ScSb3Se4Te2 in R3m, No. 160, under biaxial strain of +1% in the (0001) plane, other dimensions fixed by PBE+D3(BJ) -> mean distance to the nearest neighbour 2.865 Å, shortest distance from Sb to its first shell of neighbours 2.797 Å, longest distance from Sb to its first shell of neighbours 3.060 Å
CoPt2NiSi4 in Pm, No. 6, +2% strain along [001], no Poisson relaxation by DFT (PBEsol) -> mean distance to the nearest neighbour 2.320 Å, shortest distance from Pt to its first shell of neighbours 2.373 Å, longest distance from Pt to its first shell of neighbours 2.855 Å
Te2MoO9 in P4/mmm, No. 123, with the lattice vectors of W2MoO9 by DFT-LDA -> mean distance to the nearest neighbour 1.887 Å, mean distance from the Te site to its 6 nearest neighbours 1.896 Å
nickel monosilicide in Pnma, No. 62, with the lattice vectors of PtSi by DFT (PBE) -> mean distance to the nearest neighbour 2.409 Å, mean distance from the Ni site to its 10 nearest neighbours 2.698 Å
VZr3S2Se6 in Pm, on the lattice of HfZr3S2Se6 by PBE+D3(BJ) -> mean distance to the nearest neighbour 2.571 Å, mean distance from the V site to its 6 nearest neighbours 2.527 Å
ordered AgGa0.5Al0.5O2 in C2/m, No. 12, with the lattice vectors of Na2GaAlO4 by DFT (PBEsol) -> mean distance to the nearest neighbour 2.035 Å, mean distance from the Ag site to its 6 nearest neighbours 2.410 Å
FeWN2 in P-6m2, No. 187, shear strain of +2.25% between the [11-20] and [0001] directions by DFT (PBEsol) -> mean distance to the nearest neighbour 2.088 Å, shortest distance from N to its first shell of neighbours 2.082 Å, longest distance from N to its first shell of neighbours 2.156 Å
ordered W0.25Mo0.75Se2 in P-6m2, No. 187, with the lattice vectors of WMo3S8 by rev-vdW-DF2 -> mean distance to the nearest neighbour 2.505 Å, mean distance from the Se site to its 3 nearest neighbours 2.505 Å
HfTiNbN3 in I4mm, No. 107, +1% strain along [110], no Poisson relaxation by DFT (PBEsol) -> mean distance to the nearest neighbour 2.125 Å, shortest distance from N to its first shell of neighbours 2.093 Å, longest distance from N to its first shell of neighbours 2.331 Å
monoclinic cobalt monogermanide in C2/m, No. 12, shear strain of +4.5% between the [010] and [100] directions by DFT (PBEsol) -> mean distance to the nearest neighbour 2.346 Å, shortest distance from Co to its first shell of neighbours 2.318 Å, longest distance from Co to its first shell of neighbours 2.712 Å
PbRuO3 in R3m, No. 160, with the lattice vectors of PbZrO3 by DFT (PBE) -> mean distance to the nearest neighbour 2.064 Å, mean distance from the Ru site to its 6 nearest neighbours 2.126 Å
CoTi in Pm-3m, on the lattice of CoFe by DFT (PBE) -> mean distance to the nearest neighbour 2.461 Å, mean distance from the Ti site to its 8 nearest neighbours 2.461 Å
NiPt3Si4 in Pm, No. 6, under biaxial strain of +3% in the (100) plane, other dimensions fixed by DFT (PBE) -> mean distance to the nearest neighbour 2.424 Å, shortest distance from Ni to its first shell of neighbours 2.409 Å, longest distance from Ni to its first shell of neighbours 3.013 Å
As2TaOsO8 in I-4, No. 82, with the lattice vectors of Sb2TaOsO8 by DFT (PBE) -> mean distance to the nearest neighbour 1.968 Å, mean distance from the As site to its 8 nearest neighbours 2.396 Å
Ag2HfMoF12 in Cmmm, No. 65, +2% strain along [010], no Poisson relaxation by rev-vdW-DF2 -> mean distance to the nearest neighbour 1.971 Å, shortest distance from Ag to its first shell of neighbours 2.252 Å, longest distance from Ag to its first shell of neighbours 2.490 Å
W2MoSi6 in C222, No. 21, under biaxial strain of +2.4% in the (100) plane, other dimensions fixed by DFT (PBEsol) -> mean distance to the nearest neighbour 2.605 Å, shortest distance from Si to its first shell of neighbours 2.599 Å, longest distance from Si to its first shell of neighbours 2.738 Å